First-principles data

Q: What does RPBE//rev-vdW-DF2 give for the reaction HfCp(NH)Cl3* → HfCp(NH)Cl2* + Cl* on Hf/N-terminated HfN(100) (remark: the saddle has no imaginary mode on a rigid slab)?
A: The activation barrier from the adsorbed reactant is 0.61 eV.